Calculated properties

At the r2SCAN meta-GGA level, the (011) MnFe2Pd surface (Immm) shows a WF of 3.88 eV. At the r2SCAN meta-GGA level, the (100) surface of NdW2O7 (Cmcm) shows a WF of 6.20 eV. According to r2SCAN meta-GGA, the (112) Co5AlSi2 surface (P4/mmm) has a WF of 4.86 eV. According to r2SCAN meta-GGA, the (102) MnFe2 surface (I4/mmm) has a WF of 4.23 eV. At the r2SCAN meta-GGA level, the (114) Mn5Co2Al surface (P4/nmm) shows a WF of 4.41 eV. According to r2SCAN meta-GGA, the (101) FePdP surface (Pnma) has a WF of 4.55 eV. At the r²SCAN+rVV10 level, the (100) Y2Rh3AuHg2 surface (Pmmm) shows a WF of 4.21 eV. According to r2SCAN meta-GGA, the (331) Sr2CoPd6 surface (Fm-3m) has a WF of 3.67 eV.